Computed values

tetragonal urea (CH4N2O), at 1 GPa
functional: GLLB-SC
harmonic average of the effective mass of holes over crystal directions: 5.191 m₀

Hf2Sn3S6Se4 [P3m1], at 2 GPa
functional: r2SCAN+D3(BJ)
harmonic average of the effective mass of holes over crystal directions: 0.349 m₀